{"formula": "KBaCu", "sg": "P-3m1", "xc": "DFT (r2SCAN)", "shear modulus [GPa]": 4, "Young's modulus [GPa]": 9}
{"formula": "zirconium monotelluride (ZrTe)", "sg": "P-6m2", "case": "(11-20) surface", "xc": "DFT (r2SCAN)", "surface energy [J/m2]": 1.1}